First-principles data

Compound & Space group & Theory & Remark & Mixing energy relative to CsHg$_2$GaSe$_4$ and CsCd$_2$GaSe$_4$ in the I222 structure [meV per atom] \\
\hline
CsCdHgGaSe$_4$ & C2 & SevenNet-0 (machine-learned potential) & doubtful: the cell and its end members may not have kept one structure & 18.21 \\